Simulation summary

With rev-vdW-DF2, we obtain for the band of the Si-O stretch of OH bonded to Si (mixed with the motion of the slab's own bonds; the lower in wavenumber of 2 such; one mode per cell) at the reacting site after the step O-H* + HfCl4 → O-HfCl3* + HCl on α-cristobalite SiO$_{2}$(101) with a single-silanol density of 4.9 nm⁻² (computational cell 1.6 nm² in area) (remark: the product may have lower forms) an average bond length for the stretching mode of 1.647 angstrom.
Calculations on the band of the N-H stretch of weakly hydrogen-bonded NH bonded to two Si (one mode per cell) at the reacting site after the step N-MoF5* + NH3 → N-MoF4(NH2)* + HF (earlier: MoF6 binds at N-H and loses F as HF; one surface proton had also moved) on (0001)-oriented β-Si$_{3}$N$_{4}$ with 6.0 NH$_{2}$ and 6.0 NH surface species per nm² (computational cell 1.5 nm² in area) with GGA-PBEsol (remark: the product may have lower forms) yield an average bond length for the stretching mode of 1.029 angstrom.
Calculations on the band of the Si-O stretch of O bonded to Hf and Si (mixed with the Hf-O stretch of O bonded to Hf and Si; one mode per cell) at the reacting site after the step O-H* + Hf(NEtMe)4 → O-Hf(NEtMe)3* + HNEtMe on (2×1)-reconstructed Si(100) surface with each dimer capped by one OH and one H and all OH on the same side of the row (computational cell 1.2 nm² in area) with r2SCAN+rVV10 (remark: the product may have lower forms) yield an average bond length for the stretching mode of 1.638 angstrom, a Cartesian force constant of the bonded pair projected onto the bond axis of 24.5 eV/Å² and a contribution of the assigned motion to the band of 55 %.